Calculated properties

| formula | symmetry | system | method | work function [eV] |
|---|---|---|---|---|
| IrCu8 | No. 139 | (100) facet, 7.6-Å-thick slab | rMS-RPBEl | 4.28 |